Simulation summary

According to PBEsol, harmonic, Sr2YTaO6 (I4/m) has a lowest Γ-point optical phonon frequency (PBEsol, negative if imaginary) of -97 cm-1, an ω_max(Γ) (PBEsol, no NAC) of 811 cm-1, a PBEsol-calculated frequency of the lowest-lying cell-doubling phonon (negative for an unstable mode) of -74 cm-1, a GGA-PBEsol frequency of the leading phonon instability (negative, 0 if absent) of -97 cm-1 and a maximum lattice vibrational frequency at the PBEsol level of 811 cm-1. According to PBEsol, harmonic, Cs2Ce(PO4)2 (P-3m1) has a lowest Γ-point optical phonon frequency (PBEsol, negative if imaginary) of -22 cm-1, an ω_max(Γ) (PBEsol, no NAC) of 1123 cm-1, a PBEsol-calculated frequency of the lowest-lying cell-doubling phonon (negative for an unstable mode) of -23 cm-1, a GGA-PBEsol frequency of the leading phonon instability (negative, 0 if absent) of -23 cm-1 and a maximum lattice vibrational frequency at the PBEsol level of 1134 cm-1. At the PBEsol, harmonic level, delafossite CuRhO2 shows a lowest Γ-point optical phonon frequency (PBEsol, negative if imaginary) of 138 cm-1, an ω_max(Γ) (PBEsol, no NAC) of 686 cm-1, a PBEsol-calculated frequency of the lowest-lying cell-doubling phonon (negative for an unstable mode) of 43 cm-1, a GGA-PBEsol frequency of the leading phonon instability (negative, 0 if absent) of 0 cm-1, a maximum lattice vibrational frequency at the PBEsol level of 704 cm-1 and a centroid of the PBEsol phonon density of states of 370 cm-1. At the PBEsol, harmonic level, K3AsS4 (I-43m) shows a lowest Γ-point optical phonon frequency (PBEsol, negative if imaginary) of 65 cm-1, an ω_max(Γ) (PBEsol, no NAC) of 378 cm-1, a PBEsol-calculated frequency of the lowest-lying cell-doubling phonon (negative for an unstable mode) of -42 cm-1, a GGA-PBEsol frequency of the leading phonon instability (negative, 0 if absent) of -42 cm-1 and a maximum lattice vibrational frequency at the PBEsol level of 400 cm-1.